Calculated properties

1. MoAu4 [#12], +2% biaxial strain in the (010) plane, other dimensions held: GGA-PBEsol mean nearest-neighbor separation 2.846 Å, minimum distance from Mo to its nearest neighbors 2.888 Å, maximum first-shell bond length around molybdenum 2.894 Å
2. MgCd2Hg2Te5 [#119], +2% uniaxial strain along [001]: HSE a-axis lattice constant 4.596 Å, unit-cell edge length c 33.30 Å, mass density 6.083 g/cm³, mean nearest-neighbor separation 2.832 Å, minimum distance from Te to its nearest neighbors 2.805 Å, maximum first-shell bond length around tellurium 2.850 Å
3. IrSbTe [#198], +2% biaxial strain in the (111) plane: TM hole effective mass mh* harmonically averaged over directions 0.276 m0
4. Al2PAs [#160], -0.8% biaxial strain in the (10-10) plane: HSE a-axis lattice constant 6.792 Å, b 3.947 Å, unit-cell edge length c 6.769 Å, mass density 3.102 g/cm³, mean nearest-neighbor separation 2.381 Å, minimum distance from Al to its nearest neighbors 2.358 Å
5. C12H8AuN5O3 [C2]: GGA-PBEsol calculated bandgap 1.11 eV
6. VPd2Ge [#139]: GGA-PBEsol (remark: not the ground state) mass density 9.871 g/cm³, mean nearest-neighbor separation 2.706 Å, a-axis lattice constant 3.827 Å, unit-cell edge length c 7.728 Å, mean bond length between the Pd site and its 12 nearest neighbours 2.715 Å
7. Sr5BiPO2 [#8]: MACE-MPA-0 (machine-learned potential) min. optical phonon freq. at Γ (imag. as negative) 51.95 cm⁻¹
8. C3Cl3N3 [#15], at 2 GPa: r²SCAN+D3(BJ) conduction-band effective mass 2.17 m0
9. Nb7Ni [#166], -1% uniaxial strain along [11-20]: GGA-PBEsol cell volume per atom 16.6 Å3/atom
10. Al2SnTe [#122]: TM cell volume per atom 29.6 Å3/atom
11. CrFe5Al4 [#123]: MN15-L (remark: doubtful) magnetic moment 0.77 μB per atom
12. In3GaTe4, 2D sheet, +1.5% uniaxial strain along a shortest lattice vector, other dimensions held: r²SCAN ionisation energy 5.60 eV